DFT results

At the PBEsol level, the (010) surface of Li2Mg2Mo3O8 (space group Cm) shows a specific surface energy of 1.9 J m-2. At the r2SCAN level, the (100) surface of SrIr4Zn8 (space group I4/mmm) shows a specific surface energy of 1.2 J m-2.